DFT results

Hg2CdZnS4 (Pm) by r2SCAN+rVV10 → net magnetization 0.00 μB per atom